When a neutral S interstitial in ZrSnS2Se2 (Cm) (24-atom cell, from the pure elements) is calculated with DFT (r2SCAN), the formation energy E_f is 0.44 eV.

We ran hybrid DFT (HSE06) on neutral V_Pb (site 4 of 4) in Pb₇Se₅Te₂ (C2/m, no. 12) (relative to the pure elements, supercell of 42 atoms) (remark: doubtful: it includes the strain energy of another functional's geometry) and found that its formation energy E_f is 2.44 eV.

When neutral V_Al (site 2 of 4) in Sc₂GaAl₅N₈ (Cm, no. 8) (relative to the pure elements, supercell of 64 atoms) is calculated with hybrid DFT (HSE06), the formation energy E_f is 9.92 eV.

When neutral Hf_Zr in Hf₂Zr₂VS₁₀ (C2/m, no. 12) (relative to the pure elements, supercell of 30 atoms) is calculated with r2SCAN+D3(BJ) (remark: doubtful: the cells may differ in a second way, such as a distortion that only some of them made, so their differences needn't come from the stated change), the formation energy E_f is 0.03 eV.